Calculations on ZnBiO2I (space group I4mm) with GGA-PBEsol yield an average volume per atom of 19.4 Å³ per atom.

With GGA-PBEsol, we obtain for ordered Zr0.5Ti0.5CoCuIn (space group No. 115) (-0.8% biaxial strain in the (110) plane) an average volume per atom of 14.6 Å³ per atom.

Calculations on Cd6ZnSe7 (space group R3m) with GGA-PBEsol yield an average volume per atom of 27.3 Å³ per atom.

With GGA-PBEsol, we obtain for ordered Zn0.25Hg0.75Se0.5S0.25Te0.25 (space group No. 6) an average volume per atom of 27.5 Å³ per atom.